PtNi₇Ge₇Si (Cm) by PBE => average DOS within approximately ±0.4 eV of the Fermi level 0.302 states/eV per atom
HfVO4 (Pc), no spin by RPBE (remark: doubtful) => average DOS within approximately ±0.4 eV of the Fermi level 0.571 states/eV per atom
Ti3V3Al2C4 (P3m1), on the lattice of Ti3Ta3Al2C4 by WC => average DOS within approximately ±0.4 eV of the Fermi level 0.495 states/eV per atom
intermetallic Fe₃RhCo₂ (Pmma), uniaxial [001] strain of +0.8% by PBE => average DOS within approximately ±0.4 eV of the Fermi level 0.824 states/eV per atom, spin polarisation in the vicinity of the Fermi level -57.69 %, max. atomic spin moment ms 2.965 μB, elastic strain energy 0.241 meV/atom, uniaxial stress σ (positive in tension) 0.888 GPa
CdMnSSe (R3m), (0001) in-plane biaxial strain of +2%, no out-of-plane cell relaxation by PBEsol => average DOS within approximately ±0.4 eV of the Fermi level 0.135 states/eV per atom, max. atomic spin moment ms 4.196 μB, elastic strain energy 7.977 meV/atom, average in-plane normal stress (+ tensile, − compressive) 3.229 GPa
CoNi₃Si₈ (cobalt nickel silicide) (C2/m), uniaxial [010] strain of -1% by PBE => average DOS within approximately ±0.4 eV of the Fermi level 0.221 states/eV per atom, elastic strain energy 0.782 meV/atom, uniaxial stress σ (positive in tension) -1.751 GPa
cubic BaFeO3 (Pm-3m), no spin by PBE (remark: doubtful) => average DOS within approximately ±0.4 eV of the Fermi level 1.260 states/eV per atom
SbVSe₂Te₂ (P2/m) by LDA => average DOS within approximately ±0.4 eV of the Fermi level 0.521 states/eV per atom, max. atomic spin moment ms 0.834 μB
Ga₃AlB₂N₆ (P3m1) by LDA => average DOS within approximately ±0.4 eV of the Fermi level 0.062 states/eV per atom
HfTiTaN3 (P-3m1) by LDA => average DOS within approximately ±0.4 eV of the Fermi level 0.376 states/eV per atom
YInSnMoS₈ (I4̄m2) by PBE (remark: doubtful) => average DOS within approximately ±0.4 eV of the Fermi level 0.179 states/eV per atom
Si₃C₂Ge (Cmc2₁), at 16 GPa by PBE+rVV10L (remark: doubtful) => average DOS within approximately ±0.4 eV of the Fermi level 0.212 states/eV per atom
HfNb5N6 (P-6m2), +2.4% uniaxial strain along [11-20], other dimensions held by LDA => average DOS within approximately ±0.4 eV of the Fermi level 0.260 states/eV per atom
intermetallic Mn₂GaAl (Pmmm), magnetic moments reversed on every other (010) plane by RPBE => average DOS within approximately ±0.4 eV of the Fermi level 0.605 states/eV per atom, max. atomic spin moment ms 2.702 μB, total energy relative to the ferromagnetically initialized calculation 15.64 meV per Mn atom
intermetallic Rh₂Ni₃Al₁₀ (P4/mmm), (001) plane strained biaxially by +1.5% by r²SCAN => average DOS within approximately ±0.4 eV of the Fermi level 0.371 states/eV per atom
intermetallic NiAuIn₂ (P2/m), (100) plane strained biaxially by -1.5% by PBEsol => average DOS within approximately ±0.4 eV of the Fermi level 0.387 states/eV per atom, average in-plane normal stress (+ tensile, − compressive) -1.783 GPa